{"formula": "K3BaBiTe", "sg": "P-6m2", "xc": "r²SCAN+rVV10", "net spin moment [Bohr magnetons per atom]": 0.00}
{"formula": "Li9B3Sb2", "sg": "Immm", "xc": "GGA-PBEsol", "net spin moment [Bohr magnetons per atom]": 0.00}
{"formula": "SrCdBiH", "sg": "R-3m", "xc": "GGA-PBEsol", "net spin moment [Bohr magnetons per atom]": 0.00}
{"formula": "Ba2Sr2Ti3GeO12", "sg": "Pn-3m", "xc": "GGA-PBEsol", "net spin moment [Bohr magnetons per atom]": 0.00}
{"formula": "Zr3TeSe", "sg": "I4mm", "xc": "r²SCAN", "net spin moment [Bohr magnetons per atom]": 0.00}
{"formula": "BaSi2 (barium disilicide)", "sg": "R-3m", "xc": "r²SCAN", "net spin moment [Bohr magnetons per atom]": 0.00}
{"formula": "Cs2PtC2", "sg": "P-3m1", "xc": "r²SCAN+rVV10", "net spin moment [Bohr magnetons per atom]": 0.00}
{"formula": "CaYH3F", "sg": "R3m", "xc": "r²SCAN", "net spin moment [Bohr magnetons per atom]": 0.08}
{"formula": "CaGeP2S6", "sg": "P2_1/c", "xc": "r²SCAN+rVV10", "net spin moment [Bohr magnetons per atom]": 0.00}
{"formula": "ScMgP8", "sg": "P-1", "xc": "GGA-PBEsol", "net spin moment [Bohr magnetons per atom]": 0.00}
{"formula": "Cs4Ta3SbF24", "sg": "R-3", "xc": "r²SCAN", "net spin moment [Bohr magnetons per atom]": 0.00}
{"formula": "Nb4CrGe3", "sg": "I4/mcm", "xc": "r²SCAN", "net spin moment [Bohr magnetons per atom]": 0.00}